Calculated properties

[r²SCAN+rVV10] SiMe3Cl adsorbed on GaN(10-10), with one F on each top Ga and one H on each top N, coverage 1.01 per nm², intact (remark: at best metastable, as a reacted form is lower in r2SCAN+rVV10): slab deformation energy = 0.04 eV, deformation energy of the adsorbate = 0.02 eV, adsorbate-slab interaction energy, excluding deformation energies = -0.75 eV, ΔEc,nl on adsorption (nonlocal dispersion term) = -0.36 eV
[r²SCAN+rVV10] W(CO)6 adsorbed on the bare (111) facet of Ni, coverage 1.20 per nm², intact (remark: at best metastable, as a reacted form is lower in r2SCAN+rVV10): slab deformation energy = 0.18 eV, deformation energy of the adsorbate = 2.60 eV, adsorbate-slab interaction energy, excluding deformation energies = -5.53 eV, ΔEc,nl on adsorption (nonlocal dispersion term) = -0.98 eV
[r²SCAN+rVV10] MoF6 on the 2×1 Ge(100) surface, each dimer half OH- and half H-terminated, with the OH ends all on one side of the row, coverage 0.78 per nm², intact (remark: the gap nearly closes, so it's sensitive to the cell and method): slab deformation energy = 0.28 eV, deformation energy of the adsorbate = 1.31 eV, adsorbate-slab interaction energy, excluding deformation energies = -2.53 eV, ΔEc,nl on adsorption (nonlocal dispersion term) = -0.36 eV
[r²SCAN+rVV10] RuCp2 adsorbed on Pt(111), with a quarter layer of O in fcc hollows (2×2), coverage 0.94 per nm², intact (remark: the program warned about an electronic state; partly dissociated, with a bond stretched by over 18%; a bond of the surface opens): slab deformation energy = 2.68 eV, deformation energy of the adsorbate = 6.13 eV, adsorbate-slab interaction energy, excluding deformation energies = -10.47 eV, ΔEc,nl on adsorption (nonlocal dispersion term) = -1.01 eV